Computed values

LaCu2BiO2Se2 (P4mm); MACE-MPA-0 (machine-learned potential); c11: 128.4 GPa; c12: 45.12 GPa; c13: 50.73 GPa; c33: 86.21 GPa; c44: -8.92 GPa
Co2InGe (Fm-3m); PET-OMat-S (machine-learned potential); c11: 198.5 GPa; c12: 103.8 GPa; c44: -6.32 GPa
ω-Mo; PET-OMat-S (machine-learned potential) (remark: doubtful: the cell is unstable against strain in DFT); c11: 281.3 GPa; c12: 206.9 GPa; c13: 142.2 GPa; c33: 491.1 GPa; c44: -42.62 GPa
CoFePtNi (P4mm); MACE-MPA-0 (machine-learned potential); c11: 136.8 GPa; c12: 252.1 GPa; c13: 170.8 GPa; c33: 265.3 GPa; c44: 105.1 GPa